[WC] Hf2RuCu (Fm-3m), +1.6% uniaxial strain along [110]: density of states within about 0.2 eV of the Fermi level = 0.747 states/eV per atom, mean Fermi velocity = 3.732 10⁵ m/s
[PBEsol] Cd3Sn2SeTe4 (I4mm), on the lattice of Pb3Sn2SeTe4 (remark: doubtful: a control may not isolate what it is meant to, or may not be quite as described): density of states within about 0.2 eV of the Fermi level = 0.293 states/eV per atom